DFT results

compound & symmetry & method & ⟨d$_{NN}$⟩ (Bi site, 4-fold coordination) [Å] \\
\hline
ordered In$_{0.75}$Ga$_{0.25}$Bi & Cm & GGA-PBE & 2.926 \\
AsBi$_{2}$In$_{5}$P$_{2}$ & Cm & r²SCAN & 2.873 \\